DFT results

Experimentally, Al0.5In0.5N (alloy, wurtzite, P63mc) has an optical gap of 2.56 eV (film, sputtered on sapphire, degenerate n-type 10^20-10^21 cm-3, Burstein-Moss shifted). When AlInN<sub>2</sub> (aluminum indium nitride) [No. 129] (constrained to the ScInN<sub>2</sub> lattice) is calculated with HSE06, the calculated bandgap energy is 1.40 eV.
We ran GFN1-xTB (tight binding) on Ge<sub>3</sub>Si<sub>5</sub> [No. 156] (applied [1-100]–[0001] shear of +2.25%) and found that its calculated minimum direct energy gap is 0.818 eV.
When Y<sub>2</sub>ScInN<sub>4</sub> (yttrium scandium indium nitride) [No. 160] (under biaxial strain of -2.4% in the (0001) plane) is calculated with PBE, the cell volume per atom is 13.0 Å3/atom.
We ran PBEsol on O6Pb2RuSn [#123] and found that its cell volume per atom is 12.8 Å3/atom.
We ran PBE+U on CoLi<sub>6</sub>B<sub>4</sub>O<sub>10</sub> [No. 2] and found that its highest spin moment of any atom is 2.740 μ_B.
We ran PET-OMat-S (machine-learned potential) on HfZr<sub>2</sub>CN<sub>2</sub> [No. 139] (remark: without LO-TO splitting) and found that its ω<sub>max</sub>(Γ) is 561 cm^-1.
We ran vdW-DF-C09 on ZnHgSSe [No. 156] ((11-20) plane strained biaxially by +1%, remaining dimensions unchanged) and found that its strain energy per atom is 2.113 meV per atom and its average in-plane stress (σ<sub>xx</sub> + σ<sub>yy</sub>)/2 (tensile > 0) is 1.370 GPa.
We ran PBEsol on a two-dimensional crystal of TiVO<sub>4</sub> (titanium vanadium oxide) (remark: doubtful) and found that its magnetic moment is 0.17 μB per atom.
We ran PBEsol on SnTeO<sub>4</sub> [No. 65] (remark: without LO-TO splitting) and found that its ω<sub>max</sub>(Γ) is 651 cm^-1.
When VCrMo2N4 [P-3m1] (-1.2% biaxial strain in the (0001) plane) is calculated with PBE (remark: doubtful), the average DOS within approximately ±0.2 eV of the Fermi level is 0.587 states/eV per atom, the strain energy per atom is 5.842 meV per atom and the average in-plane stress (σ<sub>xx</sub> + σ<sub>yy</sub>)/2 (tensile > 0) is -8.382 GPa.
When Hf6AlSiC4 [P-6m2] is calculated with PBE, the volumetric mass density is 10.84 g/cm^3, the mean NN distance is 2.373 Å, the lattice constant a is 3.295 Å, the c-axis length is 19.13 Å and the d<sub>avg</sub> (Hf site to first-shell neighbours) is 2.296 Å.
When HfTiN<sub>2</sub> (hafnium titanium nitride) [No. 123] (uniaxially strained by +0.8% along [110]) is calculated with PET-OMat-S (machine-learned potential), the lowest Γ-point phonon frequency excluding acoustic modes (imaginary reported as negative) is 193.2 cm^-1.